At the ωB97M-V//ωB97X-D3(BJ) level, the gas-phase dissociative ionization e⁻ + GeMe3(CH2Ph) → GeMe2(CH2Ph) + CH3⁺ + 2 e⁻ (remark: not checked against measurements) shows a thermodynamic energy threshold E_thr at 0 K of 13.16 eV.